First-principles data

H-terminated Si(111), reaction GeH3SiH3(g) + H* → SiH3* + GeH4(g) (exchange with a surface group; the molecule's Si atom gives one of its own H atoms to the leaving group, and takes the surface's) at a surface Si atom, 1.15 nm² cell by transition-state theory on rev-vdW-DF2//r2SCAN+rVV10 (remark: not checked against measurements) → log10 of the pseudo-first-order rate constant (s⁻¹) for reaction of a free site with the gas at 1 Torr and 400 °C -9.2, log10 of the pseudo-first-order rate constant (s⁻¹) for reaction of a free site with the gas at 1 Torr and 600 °C -6.5, log10 of the pseudo-first-order rate constant (s⁻¹) for reaction of a free site with the gas at 1 Torr and 800 °C -4.7, log10 of the pseudo-first-order rate constant (s⁻¹) for reaction of a free site with the gas at 1 Torr and 1000 °C -3.5, base-10 logarithm of the forward reaction rate constant (s⁻¹) from the adsorbed complex at 400 °C -0.4, base-10 logarithm of the forward reaction rate constant (s⁻¹) from the adsorbed complex at 600 °C 2.5
amorphous indium gallium zinc oxide with an atomic ratio of In:Ga:Zn = 3:2:1, O atom (bonded to 3 In and 1 Ga at 1.87 to 2.30 Å), defect-free, quenched sample 4 by r²SCAN (remark: such values missed their lab check; a learned potential made the glass) → ¹⁷O quadrupole coupling constant (C_Q) 2.64 MHz, EFG asymmetry parameter η 0.34
antiferrodistortive SrTiO₃, rhenium replacing titanium (Re_Ti), charge 0, spin 3/2, about C4h symmetry, nucleus: Re with 6 O at 1.99 Å, part of the defect and with the most spin by PBEsol on HSE06 geometries (remark: some of the distortion may be the host's own) → atomic spin population (Voronoi partitioning) 1.466 electrons
Cu substituting for W at the (103)[010] symmetric tilt grain boundary in C11b WSi2, substituting for W on the boundary plane, one solute atom per 1.00 nm² by r²SCAN (remark: not checked against measurements) → ΔE_seg from a substitutional site in bulk WSi₂ (negative = attractive) 0.18 eV
aqueous cleavage of the Si-B bond of SiF3-BH3⁻ (a cluster model of boron-doped silicon) by water, 3 further explicit waters, in pure water, associative path by ωB97M-V/SMD//B3LYP-D4 (remark: this method missed its lab check) → ΔG of the product complex vs. separated reactants (25 °C) -33.3 kJ/mol
θ-Al₂O₃ (C2/m, monoclinic), hydrogen interstitial next to the hydrogen interstitial (Hᵢ–Hᵢ), charge -1, spin 1/2, about C1 symmetry, nucleus: O with 4 Al at 1.83 to 2.01 Å, 2.24 Å from the atom with the most spin by r2SCAN on HSE06 geometries (remark: this charge is never the stable one) → ¹⁷O nuclear quadrupole coupling e²Qq/h -0.96 MHz, atomic spin population (Voronoi partitioning) 0.030 electrons
the reaction PtF6* → PtF5* + F* on Si-terminated PtSi(011) (axes b < a < c) precovered with 2.5 H per nm², 1.58 nm² cell by RPBE//rev-vdW-DF2 (remark: the clean surface's value is doubtful; further bonds break past the saddle) → transition-state energy relative to that on the clean surface, both referenced to the gas phase -0.03 eV
wurtzite GaN (P63mc), B on Ga's site next to Sc on Ga's site, charge +1, spin 1/2, about Cs symmetry, nucleus: Ga with 4 N at 1.92 to 1.96 Å, 1.96 Å from the atom with the most spin by r2SCAN on HSE06 geometries → ⁶⁹Ga quadrupole coupling constant 13.5 MHz, atomic spin population (Voronoi partitioning) -0.005 electrons
P at the Cu(111)/N-terminated wurtzite AlN(0001̄) coincidence interface, one solute atom per 0.72 nm², matched at 13:9 surface cells, rotated by 13.9°, AlN strained by -2.2% and -2.2% by RPBE (remark: the same calculation in r2SCAN missed its lab check; an idealized interface, with no sites tried inside the AlN; the cell's two interfaces act on each other across the thin layer; the fracture surfaces are metastable; the conductor would break within itself first) → solute-induced change in the work of separation per solute atom in the Rice-Wang model, solute on the Cu side after fracture (negative = embrittling) -0.99 eV
Ti₂CN (I4₁/amd, tetragonal), vacancy-mediated indium diffusion on the titanium sublattice, an ordered alloy by RPBE on r2SCAN geometries (remark: not checked against measurements) → Eb(solute–vacancy), with Eb > 0 for attraction 0.14 eV
amorphous indium gallium zinc oxide with an atomic ratio of In:Ga:Zn = 1:2:1, Zn atom (bonded to 4 O; 2.99 Å from the defect) at an O vacancy holding one H (charge +1; as H on metal; the missing O was bonded to 2 In and 1 Ga; nearest metals Ga at 1.9 Å, In at 2.3 Å, In at 2.3 Å, Zn at 3.0 Å and In at 3.7 Å) by r²SCAN (remark: such values missed their lab check; a learned potential made the glass) → ⁶⁷Zn quadrupolar coupling constant C_Q -23.1 MHz, EFG asymmetry parameter η 0.43
single Mn_ad on TiN(111) + 1 ML O (adlayer at the next N lattice positions) by r2SCAN+rVV10 (remark: an idealized termination) → adatom–O bond length (shortest) at the lowest-barrier diffusion transition state 2.06 Å, vertical distance above the clean surface's outermost atom at the saddle of the minimum-barrier hop 1.59 Å, q_Bader(TS), lowest-barrier hop 1.02 e, magnitude of the adatom's Hirshfeld spin moment at the transition state of the lowest-barrier hop 5.34 μB
sublimation Al2(NHtBu)2(NMe2)4(s) → Al2(NHtBu)2(NMe2)4(g), molecular crystal, space group P21/c, 2 formula units per primitive cell by rev-vdW-DF2 (remark: this method missed its lab check on differences between like compounds) → zero-point energy change on sublimation -2.4 kJ/mol
Hf at the coincidence interface of Mo(110) with Al-terminated α-Al2O3(0001), substituting on the most open Mo site, one solute atom per 0.77 nm², matched at 11:4 surface cells, rotated by 7.1°, Al2O3 strained by 2.4% and -3.9% by r²SCAN (remark: not checked against measurements; an idealized interface, with no sites tried inside the Al2O3; the cell's two interfaces act on each other across the thin layer) → ΔE_seg (bulk Mo substitutional reference, negative = exothermic segregation) -0.16 eV
monoclinic HfO₂ (P2₁/c, monoclinic), nitrogen interstitial next to titanium replacing hafnium (Nᵢ–Ti_Hf), net spin 1 μB at charge 0 and 0 μB at charge -1 by r²SCAN (remark: one charge is never the lowest (negative U); such energies were too low in their lab check) → classical (Franck-Condon) emission energy for radiative electron capture at charge 0 1.32 eV, vertical optical ionization energy, electron to the conduction band, initial charge state -1 4.09 eV
hydrolytic cleavage of the silicon–oxygen bond of the SiO₂ model compound Si(OSiH₃)F₂-OSiH₃ by H₃O⁺ in aqueous acid, 1 further explicit water, etchant at 1 mol/L, an alternative to the lowest path found, associative path by ωB97M-V/SMD//B3LYP-D4 (remark: this method missed its lab check; with so few waters the barrier may be far off) → Gibbs free energy barrier at 25 °C (largest rise from the reactants or any preceding minimum) 108.2 kJ/mol
a Si vacancy near the interface of HfO2/SiO2 on Si(110), 6.5 Å into the Si from interface 1, the upper (110) face of Si against SiO2, at a site bonded to 4 Si, Fermi level at the VBM of Si, against Si by HISS (remark: one site in one model; not checked against measurements) → formation energy of the defect with charge q = -2 6.42 eV
a-InZnO (In:Zn = 1:2), O atom (bonded to 4 Zn; 2.65 Å from the defect) at an O vacancy holding two H (charge +2; as one H on metal and a hydroxyl; the missing O was bonded to 1 In and 3 Zn; nearest metals Zn at 1.7 Å, In at 1.9 Å, Zn at 2.2 Å, Zn at 2.7 Å and In at 3.3 Å) by r²SCAN (remark: such values missed their lab check; a learned potential made the glass) → ¹⁷O quadrupole coupling constant (C_Q) 2.00 MHz, EFG asymmetry parameter η 0.56
surface reaction NH₃_ads → NH₂_ads + H_ads on Mo(110) with 6.2 × 10¹⁴ cm⁻² of preadsorbed I, 1.12 nm² cell by RPBE//rev-vdW-DF2 → activation energy (Ea) relative to the adsorbed reactant state 1.12 eV, reverse reaction barrier with respect to separately adsorbed products 1.53 eV, transition-state energy relative to that on the clean surface, both referenced to the gas phase 0.67 eV
Ni substituting for Al at the Σ3 (111)[1-10] symmetric tilt grain boundary in CsCl-type RuAl, 1.62 solute atoms per nm² by r2SCAN + Landauer transport (remark: this method missed its lab check on pure metals' clean boundaries; may not be converged; its magnetic state is unsure) → segregation-induced change in GB specific resistance 0.32 fΩ m², specific resistance 1.83 fΩ m², electron reflection coefficient R (mean) 71.7 %, areal Landauer conductance 0.3927 ×10¹⁵ S/m²
bare C54-TiSi2(001), surface Si atom (bonded to 2 Si and 4 Ti, and to W of the adsorbate; 0.1 Å above the adsorbate-free surface's top heavy atom; one of 2 alike) beside reacted WCl6 (split into Cl3W (on Si and Ti) and 3 × Cl (on Ti)), coverage 0.64 per nm² by r2SCAN ΔSCF on r2SCAN+rVV10 geometries (remark: its lab check passed, but had no case like this; the thin slab distorts; the surface is metastable, as it has a lower form; other products may be lower) → Si 2p3/2 core-level binding energy relative to EF (calibrated against one experimental peak) 98.87 eV, Si 2p3/2 binding energy shift relative to the substrate peak -0.10 eV, Si 2p3/2 core-level shift excluding final-state screening, relative to the same line of the substrate -0.13 eV, final-state (screening) contribution to the Si 2p3/2 binding energy shift from the substrate line 0.03 eV
gas-phase dissociation MnCp(CO)2(PF3)⁻ → MnCp(CO)2⁻ + PF3 by ωB97M-V//ωB97X-D3(BJ) (remark: not checked against measurements; the double hybrid and the other functionals disagree) → dissociation energy at 0 K 0.95 eV
B1 PbS, chlorine interstitial (Clᵢ) by DD-RSH-CAM (remark: a lower state may be missing; the guest may have taken a host atom's site; spin-orbit coupling matters here, and is left out; this method missed its lab check) → transition level ε(+/−) measured from the VBM 0.41 eV, transition level ε(+/−) measured down from the CBM 0.18 eV
a Si dangling bond (backed by two N and one O) with Al in place of the Si near the interface of SiO2 on Si3N4, 0.7 Å into the amorphous Si3N4 from interface 2 by r²SCAN (remark: one site in one model; includes a wider rearrangement of the stack; not checked against measurements) → passivation reaction energy (negative if exothermic) exchanging atoms with fcc Al and Si (Fermi level at mid-gap of amorphous Si3N4) -2.00 eV